With DD-PBE0, we obtain for an interstitial O2 molecule in amorphous In-Ga-Zn oxide (In:Ga:Zn = 2:1:3) (at a site beside a void where it rests at charge 0 as a triplet O2 molecule, with O bonded to Zn at 2.29 Å, and O bonded to In at 2.55 Å, Fermi level at the conduction band minimum, against O2 gas) (remark: a learned potential made the glass; not checked against measurements, and a related check on crystals missed; without dispersion; one site in one model; includes a lasting rearrangement of the glass) an energy required to form the defect in charge state -2 of -0.34 eV.
Calculations on a C atom (in C5MoO5; bonded to O and Mo; one of 5 alike) of reacted Mo(CO)6 (split into C5MoO5 (on Si) and CO (on Si)) on bare (100)-oriented silicon surface with asymmetric dimers in a primitive (2×2) pattern (coverage 0.85 per nm²) with r²SCAN ΔSCF on r²SCAN+rVV10 geometries (remark: not checked against measurements; other products may be lower) yield an initial-state part of the C 1s shift (relative to C bonded to O and Mo in gaseous hexacarbonylmolybdenum) of 0.16 eV.
With HSE06 + transition-state theory with r²SCAN prefactors, we obtain for an O vacancy in amorphous InGaZnO4 of low density (4.75 g/cm³) (remark: a learned potential made the glass; not checked against measurements) a standard deviation among samples of the activation energy of the defect diffusivity D, charge +2, 100 to 400 °C of 0.13 eV.
Calculations on the gas-phase reaction Zr(NMe2)3(iPr-amd) → Zr(NMe2)3 + iPr-amd (iPr-amd: N,N'-diisopropylacetamidinato) with ωB97M(2)//PBE0-D3(BJ) (remark: not checked against measurements) yield a bond dissociation enthalpy (BDE) at 298 K of 462.3 kJ mol⁻¹.
With r²SCAN on r²SCAN+rVV10 geometries, we obtain for a C atom (in C3H8N; bonded to 3 H and N) of the adsorbed product of the step Hf(NEtMe)4 → Hf(NEtMe)3* + NEtMe* on clean (0001) surface of β-Si3N4 (coverage 0.67 per nm²) (remark: the surface is metastable, as it has a lower form; the product may have lower forms) a ground-state Bader charge of C of 0.34 e, a Bader charge on core-ionised C, counting the hole's positive charge of -0.78 e and a gain in QTAIM electron population of the adsorbate due to the core hole (exaggerates the charge transfer) of 0.16.
Calculations on the aqueous cleavage of the Si-N bond of SiF3-NHSiH3 (a cluster model of silicon nitride) by HF with H3O⁺ (3 further explicit waters, etchant at 1 mol/L, its parts already together, associative path) with ωB97M-V/SMD//B3LYP-D4 (remark: this method missed its lab check; the change with temperature is unreliable; rough, as its top isn't a saddle; ωB97M-V's Si-N barriers are far below those from measured etch rates) yield a largest free energy barrier at 80 °C measured from the reactants or any preceding on- or off-pathway minimum of 52.2 kJ mol⁻¹ and a log10 k (Eyring, per bond, k in s⁻¹, 80 °C, 1 M preassociated etchant) of 5.1.
Calculations on an extra F atom in amorphous Ta2N (mean over cells, no tunneling) with r²SCAN + harmonic transition-state theory (remark: not checked against measurements; a cell of the glass isn't fully settled; a most stable site has a host atom moved to another place, and a lower one may have been missed; for H in metallic glasses such barriers are mostly above the measured ones; a learned potential made the glass; may be off by several orders of magnitude) yield a base-10 logarithm of the diffusivity in m²/s at 25 °C of -54.4, a base-10 logarithm of the diffusivity in m²/s at 100 °C of -44.9 and a base-10 logarithm of the diffusivity in m²/s at 400 °C of -27.9.
With PBEsol with spin–orbit coupling + Landauer transport, we obtain for the a fault with a vector of about [0.6 -0.7 0.5], which began as the Ir-rich antiphase boundary on (2 1 0) with displacement vector 1/2[1 -1 1] in CsCl-type IrAl (remark: the same calculation in r2SCAN missed its lab check on pure metals' clean boundaries; it slid to another displacement vector as it relaxed) a resistance–area product (RA) of 6.59 fΩ m², a mean electron reflectance of 67.2 % and a ballistic Landauer conductance per unit area of 0.1019 ×10¹⁵ S/m².
Calculations on the reaction Ni(EtCp)* + H* → Ni* + EtCpH* on Si-terminated NiSi2(111) (EtCpH: 1-ethylcyclopentadiene) with RPBE//rev-vdW-DF2 (remark: the path may rise further; only an estimate, as no saddle converged) yield an activation energy relative to the separately adsorbed reactants of 1.30 eV.
With transition-state theory on r²SCAN+rVV10, we obtain for RuO4 adsorbed on a full inhibitor layer of (dimethylamino)dimethyl(octyl)silane (bound by SiMe2(nOct)(NMe2) → SiC12H28N* + ½ H2; 1.3 per nm²), less one molecule per cell, on bare Cu(111) (1.48 nm² cell, gas at 10 Pa) (remark: not checked against measurements; with estimated vibrations) a log10(θ) at adsorption-desorption equilibrium for the intact molecule, 250 °C, reactions ignored of 0.0.
Calculations on an N atom (in C2H8NSi; bonded to 2 C and Si, and to Mo of the surface) of reacted SiH3(NMe2) (split into C2H8NSi (on Mo and O) and H (on Mo)) on Mo(110)-(2×1) with 0.5 ML of O in threefold hollow sites (coverage 0.89 per nm²) with RPBE ΔSCF on r²SCAN+rVV10 geometries (remark: its lab check passed, but had no case like this; other products may be lower) yield a N 1s BE (vs. E_F, one-point calibration to experiment) of 399.28 eV.
With scalar-relativistic r²SCAN, we obtain for an isolated system of one neutral magnesium atom and one neutral argon atom (lowest electronic state found, spin-unrestricted) an expectation value of S² at a separation of 0.125 Å of 0.00, an expectation value of S² at a separation of 0.15 Å of 0.00, an expectation value of S² at a separation of 0.2 Å of 0.00, an expectation value of S² at a separation of 0.25 Å of 0.00, an expectation value of S² at a separation of 0.3 Å of 2.00 and an expectation value of S² at a separation of 0.35 Å of 2.00.